First-principles data

Task: estimate the GGA-PBEsol result for a (112̄0)-oriented film of Mn₃N (about 8 Å thick, with Re for the outermost Mn).
Answer: work function 4.68 eV

Q: What does r²SCAN give for the (100) surface of CuZn2Al [I4/mmm] (7.5 Å film)?
A: The surface energy σ is 1.24 J/m2.

Task: estimate the GGA-PBEsol result for a (010)-oriented surface of Hf₂CoSi₂ [C2/m] (5.8 Å film).
Answer: work function 4.29 eV

Q: What does GGA-PBEsol give for Nb substituting for Mn in L12 MnPt3 [Pm-3m] (1 in 8) (remark: doubtful)?
A: The DOS near E_F (about ±0.4 eV) is 0.732 states/eV per atom.

Task: estimate the LDA+U result for the (100) surface of NaNpCO5 [Pmn21] (4.9 Å film).
Answer: magnetic moment per atom 0.25 μB per atom

Q: What does GGA-PBEsol give for LaPdAuGe₂ [P4/nmm]?
A: The DOS near E_F (about ±0.2 eV) is 0.392 states/eV per atom, the G_H is 41.69 GPa, the VRH-averaged elastic modulus E is 111.7 GPa, the elastic stiffness c11 is 173.8 GPa, the elastic stiffness c12 is 67.97 GPa and the elastic stiffness c13 is 99.74 GPa.

Task: estimate the GGA-PBEsol result for CoCu7 [P21/m].
Answer: unit cell dimension a 4.375 Å, b-axis lattice constant 2.484 Å, lattice parameter c 16.48 Å, density 9.343 g/cm^3, average nearest-neighbour interatomic distance 2.484 Å and β (conventional cell) 90.04 deg

Q: What does GGA-PBEsol give for the (100) surface of V4WRu [Cmmm] (6.3 Å film)?
A: The surface energy σ is 3.26 J/m2.